DFT results

[r²SCAN] silicon [Fd-3m], ordered substitutional alloy with Sn occupying 1/32 of the Si sites, neutral Si31Sn supercell, space group I-43m, uniaxial tension along [111], all other stress components relaxed (remark: on a k-mesh that may miss the band edges): theoretical band gap at 0% tensile strain (highest occupied to lowest unoccupied level, zero if the solute adds carriers) = 0.75 eV, theoretical band gap at 1% tensile strain (highest occupied to lowest unoccupied level, zero if the solute adds carriers) = 0.72 eV, theoretical band gap at 2.5% tensile strain (highest occupied to lowest unoccupied level, zero if the solute adds carriers) = 0.64 eV, theoretical band gap at 5% tensile strain (highest occupied to lowest unoccupied level, zero if the solute adds carriers) = 0.47 eV, theoretical band gap at 7.5% tensile strain (highest occupied to lowest unoccupied level, zero if the solute adds carriers) = 0.34 eV, theoretical band gap at 10% tensile strain (highest occupied to lowest unoccupied level, zero if the solute adds carriers) = 0.24 eV